At the r2SCAN level, orthorhombic calcium fluoride hydride (CaHF) [Pmc2_1, no. 26] shows an E_mix (ref. CaF2 and CaH2, both Pnma) of 23.76 meV/atom.